Computed values

According to harmonic transition-state theory on rev-vdW-DF2, the reaction Ru(Me-amd)2(CO)2* → Ru(CH3NC(CH3)NCH2)(Me-amd)(CO)2* + H* on Ru(0001) precovered with 10.1 H per nm² (1.59 nm² cell, Me-amd: N,N'-dimethylacetamidinate) (remark: this method missed its lab check on clean surfaces' barriers; the search may have missed a lower arrangement of the layer; may be too fast, as any rise to the separated fragments isn't counted) has a base-10 logarithm of the forward reaction rate constant in s⁻¹ at 200 °C of 4.7, a base-10 logarithm of the forward reaction rate constant in s⁻¹ at 300 °C of 6.0 and a base-10 logarithm of the forward reaction rate constant in s⁻¹ at 400 °C of 7.0. According to harmonic transition-state theory on optB88-vdW//rev-vdW-DF2, the reaction CHCHC(C)O* → CCHC(C)O* + H* on Mo(321) (remark: the same calculation in rev-vdW-DF2 missed its lab check on barriers) has a base-10 logarithm of the forward reaction rate constant in s⁻¹ at 200 °C of 8.4, a base-10 logarithm of the forward reaction rate constant in s⁻¹ at 300 °C of 9.3, a base-10 logarithm of the forward reaction rate constant in s⁻¹ at 400 °C of 9.9 and a log10 of the reverse rate constant in s⁻¹ at 300 °C, per site at unit coverages of 5.4.